{"compound": "montroseite vanadium(III) oxide hydroxide", "method": "r²SCAN", "density [g/cm³]": 3.99, "cohesive energy [eV/atom]": 5.24, "states at Fermi level [per eV per atom]": 0.074, "observed": "density = 4 g/cm³ (montroseite)"}
{"compound": "DyBO3", "space_group": "C2/c", "method": "r²SCAN", "density [g/cm³]": 6.77, "energy above competing phases [meV/atom]": -73, "observed": "DyBO3 (χ-DyBO3 (triclinic), P-1): density = 7.113 g/cm³ (polymorph made under high pressure)"}